[DFT (PBE)] Ca2Si3C in R32, rhombohedral, uniaxial [1-100] strain of +2.4%: volume = 18.1 Å³ per atom
[GW (G0W0 from PBE)] As2Sb2SeTe5 in Pm, monoclinic, -0.5% (001) biaxial strain (remark: doubtful: the k-points may have missed a band edge, or a crossing of bands): computed smallest direct gap = 0.311 eV
[DFT-LDA] TiHf2VO8 in Pmmm, orthorhombic, with the lattice vectors of TiHf2NbO8: magnetic moment = 0.08 μB per atom
[DFT (PBEsol)] PtNiGe2 in Pmc21, +2.4% uniaxial strain along [010]: density of states within about 0.2 eV of the Fermi level = 0.302 states/eV per atom, energy relative to the unstrained cell = 3.593 meV/atom, uniaxial stress, positive in tension = 3.276 GPa
[DFT (PBE)] NaLiTa2O6 in R3, rhombohedral: hole mass (harmonic mean over directions) = 2.748 m_e, shear modulus (Hill average) = 71.64 GPa, Young's modulus (Hill average) = 175.6 GPa, elastic constant C11 = 204.5 GPa, elastic constant C12 = 41.09 GPa
[DFT (PBE)] LaIr3Si2 in P6/mmm, -1% biaxial strain in the (0001) plane: strain normal to the (0001) plane = 0.708 %
[RPBE] Cs2PdBr4 in P4/mmm: formation energy = -1.27 eV per atom
[DFT (PBE)] VSeTe, two-dimensional (2D) nanosheet, uniaxial Δa/a_0 = +3% at fixed transverse dimensions, with a the shortest lattice vector: electron affinity = 5.04 eV